DFT results

Task: estimate the RPBE result for a regular Si-O bond near the interface of amorphous SiO2 on β-Ga2O3(-201) (1.7 Å into the amorphous SiO2 from interface 1, total charge 0, reaction: Si-O + HF → Si-F + H-O) (remark: one path at one site in one model; the bonds that change differ from those named; an end point may not be fully relaxed; not checked against measurements).
Answer: energy of the reaction-path end point relative to the neutral site and HF at infinite separation -0.22 eV

Q: What does HISS give for near-interfacial oxygen vacancy in the Si<sub>4</sub>O<sub>5</sub>N<sub>2</sub>/Si(001) system (4.7 Å into the amorphous Si4O5N2 from interface 1, total charge 0, reaction: among the atoms of Si-Si + HF, a step that breaks F-H and forms Si-H and Si-F) (remark: one path at one site in one model; the products have a lower arrangement; not checked against measurements)?
A: The energy of the reaction-path end point relative to the neutral site and HF at infinite separation is -4.09 eV.